clean NiSi(010) (Pnma setting, b the shortest axis), surface Si atom (bonded to 4 Ni and Si, and to Si of the adsorbate; 0.1 Å above the adsorbate-free surface's top heavy atom) beside reacted SiH3Cl (split into SiH3 (on Ni and Si) and Cl (on Si)), at a coverage of 0.89/nm²; r²SCAN on r²SCAN+rVV10 geometries (remark: the thin slab distorts; the surface is metastable, as it has a lower form; other products may be lower); net Bader charge of the silicon atom in the ground state 0.30 e; final-state Bader charge of Si, including the core-hole charge -0.76 e
dehydrated a-SiO$_{2}$ (strained, exposed Si sites, 1.4 free OH nm⁻²), surface Si atom (bonded to 3 O, and to C of the adsorbate; 1.2 Å below the adsorbate-free surface's top heavy atom) beside reacted 3-hexyne (inserted into a surface Si-O bond), at a coverage of 0.69/nm²; r²SCAN on r²SCAN+rVV10 geometries (remark: one small patch, and a learned potential made the glass; the surface is metastable, as it has a lower form; other products may be lower); net Bader charge of the silicon atom in the ground state 3.11 e; final-state Bader charge of Si, including the core-hole charge 2.94 e
pristine p(2×2)-reconstructed Si(100) with buckled dimers, surface Si atom (bonded to 3 Si, and to C of the adsorbate; 0.4 Å below the adsorbate-free surface's top heavy atom; one of 2 alike) beside intact adsorbed CF2, at a coverage of 0.85/nm²; r²SCAN on r²SCAN+rVV10 geometries; net Bader charge of the silicon atom in the ground state 0.33 e; final-state Bader charge of Si, including the core-hole charge -0.72 e; spread of the Si 2p3/2 initial-state shifts across like atoms (highest minus lowest) 0.18 eV
NiAl(110) (clean surface), Si atom (bonded to 2 Cl, and to 2 Ni of the surface) of intact adsorbed SiCl2, at a coverage of 1.08/nm²; r²SCAN on r²SCAN+rVV10 geometries; net Bader charge of the silicon atom in the ground state 1.41 e; final-state Bader charge of Si, including the core-hole charge 0.54 e; number of electrons gained by the adsorbate on core-hole formation from Bader analysis, which overestimates the charge transfer 1.44
orthorhombic disilicon dinitride oxide (Cmc2$_{1}$), complex formed by a missing O atom and an Al-on-Si substitution, charge state -1; r2SCAN meta-GGA (remark: the vacancy's electrons may be shared out unevenly); net Bader charge of one silicon atom located 2.0 Å from the centre of the defect 1.67 e; N Bader charge averaged over 2 atoms located 2.2 Å from the center of the defect -2.31 e; net Bader charge of one nitrogen atom located 2.3 Å from the centre of the defect -2.31 e; net Bader charge of one silicon atom located 3.1 Å from the centre of the defect 3.12 e; N Bader charge averaged over 2 atoms located 3.1 Å from the center of the defect -2.31 e; net Bader charge of one nitrogen atom located 3.3 Å from the centre of the defect -2.31 e
4H-SiC (P63mc), S on Si's site, 4H polytype, charge +2, on the Si site with 4 C at 1.88 to 1.89 Å, atom: Si with 4 C at 1.86 to 1.95 Å, 3.1 Å from the defect; r2SCAN meta-GGA; net Bader charge on Si in the ground state 2.73 e; Δq$_{Bader}$(Si) relative to the pristine bulk -0.01 e
Si0.5Ge0.5(100)-(2×1), with one H on each dimer atom, surface Si atom (bonded to H and 2 Ge, and to O of the adsorbate; 0.3 Å above the adsorbate-free surface's top heavy atom) beside reacted N2O (split into N2 (with no bond to the surface) and O (on Si)), coverage 0.82 per nm²; r²SCAN on r²SCAN+rVV10 geometries (remark: one random arrangement of the alloy; other products may be lower); net Bader charge of the silicon atom in the ground state 1.73 e; final-state Bader charge of Si, including the core-hole charge 0.96 e
a-Si$_{3}$N$_{4}$ with 4.3 NH$_{2}$/nm² and 4.3 NH/nm², surface Si atom (bonded to 4 N; 3.6 Å below the adsorbate-free surface's top heavy atom) beside intact adsorbed ZrCp(NMe2)3, at a coverage of 0.86/nm²; r²SCAN on r²SCAN+rVV10 geometries (remark: one small patch, and a learned potential made the glass; the surface is metastable, as it has a lower form; partly dissociated, with a bond stretched by over 18%; a bond of the surface opens); net Bader charge of the silicon atom in the ground state 3.06 e; final-state Bader charge of Si, including the core-hole charge 2.98 e